r²SCAN run on ScAu4In [#216] finished: bulk modulus B0 = 125 GPa